Calculated properties

[HSE06 on r2SCAN geometries] amorphous In-Ga-Zn oxide (In:Ga:Zn = 2:3:1), Zn atom (neighbours O at 1.87, 1.93 and 1.99 Å; nearest metal Ga at 3.06 Å; 2.1 Å from the defect) at an O vacancy holding one H (charge 0; as H on metal; the missing O was bonded to 2 Ga and 1 Zn; nearest metals Zn at 2.1 Å, In at 2.1 Å, In at 2.5 Å, Ga at 3.2 Å and Ga at 3.6 Å) (remark: not checked against measurements; a learned potential made the glass; the isotropic part lacks core polarization; this form is never the stable one in HSE06): isotropic ⁶⁷Zn hyperfine coupling = 25.0 MHz, principal ⁶⁷Zn hyperfine value (smallest in size) = 20.0 MHz, principal ⁶⁷Zn hyperfine value (middle in size) = 23.2 MHz, principal ⁶⁷Zn hyperfine value (largest in size) = 31.6 MHz
[HSE06 on r2SCAN geometries] amorphous InGaZnO4, Zn atom (bonded to 4 O at 1.93 to 1.96 Å), defect-free, quenched sample 5 (remark: such values missed their lab check; a learned potential made the glass): quadrupole coupling C_Q of ⁶⁷Zn = -14.1 MHz
[r2SCAN+rVV10] β-phase Si₃N₄ (0001) surface with areal densities of 6.0 NH₂/nm² and 6.0 NH/nm², band of the symmetric C-H stretch of CH3 bonded to Si (2 modes per cell) at the reacting site after the step N-H* + SiMe2(NMe2)2 → N-SiMe2(NMe2)* + HNMe2, cell covering 1.5 square nanometres (remark: the product may have lower forms): mean length of the stretching bonds = 1.095 Å, Cartesian force constant between the bond's two atoms (along the bond) = 29.8 eV/Å²
[transition-state theory on rev-vdW-DF2//r2SCAN+rVV10] bare TiN(100) surface, reaction Ru(EtCp)2 → C14H17Ru* + H* (by C-H scission, on the surface's metal atoms; Ru(EtCp)2 = bis(ethylcyclopentadienyl)ruthenium) at a full inhibitor layer of 3-hexyne (bound by hexyne → C6H9* + ½ H2; 2.8 per nm²), less one molecule per cell,, surface cell area 1.78 nm², p = 10 Pa (remark: not checked against measurements; assumes that the H is carried off; its electronic state is in doubt; with estimated vibrations): log10 of the net rate per site in s⁻¹, ignoring competing reactions (150 °C) = -11.8, log10 of the net rate per site in s⁻¹, ignoring competing reactions (250 °C) = -9.7, log10 of the net rate per site in s⁻¹, ignoring competing reactions (350 °C) = -8.3
[ωB97X-D3(BJ)] gaseous SiH2(C2H4)⁺, doublet, cation of: (ethylene)dihydridosilicon: Hirshfeld charge on the Si atom = 0.60 e, Hirshfeld charge on each lone H on the central Si = 0.01 e, Hirshfeld charge on the ethylene ligand = 0.38 e, Hirshfeld spin population on the Si atom = 0.45, Hirshfeld spin population on each lone H on the central Si = 0.01, Hirshfeld spin population on the ethylene ligand = 0.54
[hybrid DFT (HSE06)] B-tantalum pentoxide, point defect Si_{O}, occupying 4e with 2 Ta neighbours at an average 1.91 Å (remark: a lower state may be missing; a further charge may be stable): highest stable charge = 6 e
[r2SCAN+rVV10] one tantalum atom on free-standing monolayer 1H-WSe₂ with oxygen in place of one selenium of the upper face, at the first-order saddle point of the penetration path (remark: the highest hop lies on one face, not in the crossing): height above the sheet's mid-plane = -3.67 Å, Bader charge of Ta = 0.56 e, Hirshfeld moment of Ta = 3.63 μB, net spin moment = 5 μB, shortest Ta-Se distance = 2.55 Å, deformation energy of the sheet = 0.09 eV
[PBEsol at r2SCAN's lattice] cubic diamond (carbon), (Hᵢ–Al_{C}) defect complex, Cs-symmetric defect, net charge 0: bond length H-C (at the defect) = 1.143 Å
[DFT (r2SCAN)] zinc-blende GeSi (space group F-43m), interstitial Fe: Bader charge of the Fe atom (defect charge +1) = 0.40 e, Bader charge of the Fe atom (defect charge 0) = 0.22 e
[optB88-vdW on rev-vdW-DF2 geometries] bare Cu₂O(111) surface, ordered monolayer of the phosphonic acid C10H6F17O3P (R-PO(OH)2 → RPO3H* + H*, R = 1H,1H,2H,2H-perfluorodecyl, H* on a surface anion), packing density 2.15 molecules/nm², 2 per supercell (remark: this kind of calculation missed its lab check; such changes were mostly too negative; a non-stoichiometric surface may be more stable; a proton has passed between the heads, so the equation gives their average form; includes a rearrangement of the surface): change in work function on coating (the step in the vacuum level, with no band bending) = 0.21 eV
[r2SCAN+rVV10] initially bare α-Al₂O₃(0001) slab carrying 2.9 adsorbed HF per nm², simulation cell with a 1.37 nm² cross-section parallel to the surface: highest occupied level of the slab (relative to vacuum) = -8.48 eV, lowest unoccupied level of the slab (relative to vacuum) = -3.42 eV
[ωB97X-D3(BJ)] gaseous HfCpBr3⁻, doublet, anion of: tribromo(cyclopentadienyl)hafnium: zero-point energy = 2.332 eV
[RPBE at r2SCAN's lattice] diamond cubic silicon (space group Fd-3m, No. 227), (Cᵢ–Cᵢ) defect complex, charge -1, C2h symmetry, local vibrational mode: the 2nd highest of 5, shared by the defect's C and C: harmonic wavenumber (64-site cell, one k-point) = 1062 cm-1
[TASK on r2SCAN geometries] 4H-SiC (P63mc) with Al on 6.25% of the C sites (3.0×10²¹ cm⁻³), periodic array of neutral dopants, site beside 4 Si (hexagonal), at the undoped r2SCAN lattice, site symmetry 3m, no spin-orbit coupling (remark: not checked against measurements; another form is close in energy, and other methods may prefer it): theoretical mean energy of the lowest majority-spin impurity band in the gap (above the valence band edge) = 0.46 eV, theoretical bottom of the lowest majority-spin impurity band in the gap (above the valence band edge) = -0.31 eV, theoretical top of the lowest majority-spin impurity band in the gap (above the valence band edge) = 1.15 eV, filling of the lowest majority-spin impurity band in the gap = 100 %, share on Al of the lowest majority-spin impurity band in the gap = 20 %, share on Al's neighbors of the lowest majority-spin impurity band in the gap = 34 %
[r2SCAN-D4/SMD//B3LYP-D4] breaking of the Ta–O bond in the Ta₂O₅ model compound TaO(OH)₂-OTaO(OH)₂ by the HO₂⁻ ion (its O–O bond remaining unbroken) under aqueous conditions, with 3 more explicit water molecules and 1 mol dm⁻³ etchant, entering group attaches to the metal first, not the most favourable route found (remark: this method missed its lab check; rough, as a constrained structure stands in for a saddle; the metal has fewer neighbors than in many solids, so may react far more easily than its film; the metal may hold too few waters; ωB97M-V's barriers on metals are below measured ones; forms with a further bridge, which can be much lower, were left out): Gibbs energy barrier at 25 °C (largest rise from the reactants or any minimum reached first) = 67.5 kJ/mol
[r2SCAN+rVV10] substrate-free Hf₀.₅Zr₀.₅O₂ film with a thickness of 8 cation layers, cut parallel to the (101) plane of the polar Pca21 crystal, polar axis: c, ordering: alternate Hf and Zr planes, adsorbates: none (remark: not checked against measurements): energy of the crystal that it was cut from relative to the bulk monoclinic (P21/c) phase = 38.7 meV per cation, vacuum level at the polarization's positive face minus that at its negative face = -2.12 eV